According to LDA, a sheet of BiSbS3 (R3m) (2 layers) (remark: doubtful) has an electron affinity χ of 5.56 eV.
At the GGA-PBEsol level, the Sr3GaN3(0001) surface (P63/m) (8.1 Å film) shows a VBM depth below vacuum of 3.50 eV.
At the HSE06@PBE level, Al3PAs2 (Cc) shows a theoretical VBM–CBM gap of 2.13 eV.
According to GGA-PBEsol, CSi2 (P-3m1) has an a-axis length of 3.197 Å and a c lattice constant of 8.642 Å.
According to GGA-PBEsol, the TiVSi4(110) surface (F222) (6.1 Å film) has a mean nearest-neighbour distance of 2.436 Å, a distance between the top and bottom atomic planes of the slab of 5.113 Å and a shortest interatomic distance d_min of 2.391 Å.
According to r²SCAN, a neutral vacant Hf site in Rb2Hf2O5 (P4/mmm) (36-atom cell) has a theoretical widest gap in the density of states around E_F of 2.752 eV and a theoretical energy gap between occupied and unoccupied states of 0.000 eV.
According to PW91, InGaP2 (R3m) has a theoretical widest gap in the density of states around E_F of 0.898 eV and a theoretical energy gap between occupied and unoccupied states of 0.898 eV. In experiments on InGaP2 (phase not stated), the band gap is 1.83 eV (p-type).
At the HSE level, a neutral vacant W site (next to 4 S and 2 Se) in a sheet of W3S5Se (27-atom cell) (remark: doubtful) shows a work function φ of 5.43 eV.
According to SevenNet-0+D3(BJ) (machine-learned potential), a two-dimensional crystal of Ge2CO2 (I-4m2) (5 layers) has a cleavage energy of 0.50 J/m^2.
At the CHGNet 0.3.0 (machine-learned potential) level, Li4MnFe3As4O16 (Pm) (remark: not the ground state) shows a Voigt–Reuss–Hill shear modulus of 22.13 GPa, an E_Hill of 59.32 GPa, a highest Γ-point phonon frequency of the simulation cell of 784.5 cm⁻¹, an enthalpy of mixing ΔH_mix from the Pnma end members LiMnAsO4 and LiFeAsO4 of -0.290 meV per atom, a Poisson's ratio ν_H in the Hill approximation of 0.340 and an isotropic aggregate V_P of 4.751 km/s.
At the GGA-PBE level, the (100) surface of HfO2 (P42/nmc) (3.6 Å film) shows a surface energy per unit area of 0.84 J/m^2.
At the PET-OMat-S+D3(BJ) (machine-learned potential) level, a sheet of WMo3S8 (Cm) (1 layer) shows an enthalpy of formation of -0.91 eV per atom.
According to GGA-PBE, the AuCuSn8(010) surface (C222) (5.9 Å film) (remark: doubtful: the k-mesh, or the interpolation on it, may be too coarse) has a work function φ of 3.71 eV.
According to GGA-PBEsol, N replacing C (site 3 of 3) in Hf8C5 (R-3m) (1 in 10) has a density of states N(E) averaged over approximately E_F ± 0.4 eV of 0.367 states/eV per atom.
At the GGA-PBE level, Ni replacing Al in ordered Ga0.5Al0.5P (R3m) (1 in 7) (remark: doubtful: the moment doesn't fit the electron count, so bands are partly filled on this k-mesh) shows a total spin magnetic moment of the cell of 2.777 Bohr magnetons and a maximum atom-resolved spin moment of 1.085 Bohr magnetons.
At the GGA-PBEsol level, a neutral Ir vacancy (site 2 of 2) in IrO2 (Cmmm) (under +1% of biaxial strain in the (110) plane, 24-atom cell) shows an average outward displacement of the defect's nearest neighbors of 0.180 Å and a largest displacement of a host atom of 0.243 Å.
At the GLLB-SC level, beta-GaSe shows a m_h* (harmonic average over directions) of 0.324 m_e. When it is measured, the hole mass is 0.8 m_e (hexagonal, in the basal plane).
According to PBE+D3(BJ), W2MoS3Se3 (Cm) has an average layer spacing d_avg of 6.202 Å.
At the GGA-PBEsol level, ordered HgS0.5Te0.5 (R3m) shows a mean atomic volume of 30.0 Å³/atom.
At the HSE level, a thin (100)-oriented layer of ordered AlP0.6As0.4 (about 8 Å thick ({110} on the underlying cubic axes)) shows a theoretical VBM–CBM gap of 2.05 eV.
According to RPBE, the orthorhombic PtSi(001) surface (9.0 Å film) has a density of states N(E) averaged over approximately E_F ± 0.2 eV of 0.392 states/eV per atom.
At the rev-vdW-DF2 level, NiSb2Te4 (R-3m) shows a density of states N(E) averaged over approximately E_F ± 0.2 eV of 0.680 states/eV per atom.
According to GGA-PBE, a two-dimensional crystal of HfPt3Se8 (P2/m) (1 layer) has an electron affinity χ of 4.51 eV.
At the r²SCAN level, F replacing O (site 1 of 2) in LuIn2GaO6 (R3) (1 in 24) (remark: doubtful: it includes the strain energy of another functional's geometry) shows a substitution energy E_sub of 0.45 eV.